DFT-r2SCAN gives Ra2GaHP4O14 (space group P-1) a Vzz at the H nucleus of 0.53 ×10²¹ V/m², an electric field gradient asymmetry η at the hydrogen nucleus of 0.51, a magnitude of CQ(H) of 0.037 MHz and a max. NQR freq. (H) of 0.032 MHz.